First-principles data

Task: estimate the r²SCAN result for HfTi$_{3}$CN$_{3}$ [R3m].
Answer: atomic volume 10 Å3/atom

Task: estimate the r²SCAN result for LiMg$_{5}$In$_{4}$ [P-1].
Answer: G-modulus 19 GPa and Young's modulus 51 GPa

Q: What does r²SCAN give for the (11-21) surface plane of YPdIn [P-62m]?
A: The surface energy σ is 1.1 J m-2.

Q: What does HSE06, as a correction to r2SCAN+rVV10 give for the (010) surface plane of lithium magnesium orthosilicate [Pc] (atoms: as cut, against: water)?
A: The IP (HSE06) is 6.31 eV and the HSE06 electron affinity is -0.66 eV.

Task: estimate the r²SCAN result for the (102) surface plane of HfZrO [P2$_{1}$/c].
Answer: electron work function 3.8 eV

Task: estimate the the study of doping limits (r2SCAN+rVV10, against HSE06's band edges) result for Li$_{2}$SnS$_{3}$ [C2/c].
Answer: n-type dopability limit below the conduction-band minimum (CBM) 0.00 eV, p-type pinning energy relative to the VBM 0.78 eV and min(n-type doping limit below CBM, p-type doping limit above VBM) 0.00 eV

Task: estimate the r2SCAN+rVV10 result for a neutral Sr vacancy in Sr8Sb5Cl [I-4] (Sr-rich).
Answer: energy of formation 3.2 eV

Q: What does r²SCAN give for scheelite-type rubidium pertechnetate?
A: The self-trapped hole level depth is 2.16 eV and the self-trapping energy for holes is 0.781 eV.

Task: estimate the a fit to the RPA's screening (on r2SCAN's bands) result for Mg$_{2}$HgSe$_{3}$ [Cmc2$_{1}$].
Answer: inverse range of the dielectric screening 1.15 Å⁻¹

Task: estimate the r2SCAN+U result for Cu2MgO3 [Pmmn].
Answer: enthalpy of formation -1.5 eV/atom

Task: estimate the r2SCAN+U result for SrV3O7 [Pmmn].
Answer: G-modulus 23 GPa and Young's modulus 61 GPa

Q: What does r2SCAN+D4 give for TbHg$_{2}$ [P6/mmm]?
A: The G-modulus is 36 GPa and the Young's modulus is 94 GPa.

Q: What does r2SCANh give for Zr$_{3}$Mo$_{8}$SiO$_{32}$ [P1] (spin polarisation off)?
A: The enthalpy of formation is -2.4 eV/atom.

Q: What does the study of adsorption in HSE06 (starting from r2SCAN's structures) give for the (11-21) surface plane of ErMgAu [P-62m]?
A: The H adsorption energy (HSE06) is -0.95 eV.

Q: What does r2SCAN+rVV10 give for AgS$_{2}$ [Pa-3]?
A: The D$_{calc}$ is 4.89 g cm⁻³, the E$_{hull}$ (compound itself excluded from the hull) is -41 meV atom⁻¹, the cohesive energy (E$_{coh}$) is 3.18 eV/atom and the density of states at the Fermi level is 0.44 per eV per atom.

Task: estimate the a learned potential, on slabs that it relaxed and DFT didn't result for orthorhombic calcium titanium trioxide [Pnma].
Answer: mean surface energy γ of the equilibrium morphology (slabs relaxed by ML force field, not by DFT) 1.30 J m-2, percentage area of the dominant form in the equilibrium habit, from slabs optimised with a machine-learned interatomic potential and not DFT 46 %, flatness of the Wulff construction from slabs optimized with a machine-learned interatomic potential and not with DFT 1, elongation of the equilibrium crystal shape from slabs relaxed with a machine-learned potential rather than DFT 1.01 and sphericity of the equilibrium crystal shape from slabs relaxed with a machine-learning potential rather than DFT 0.938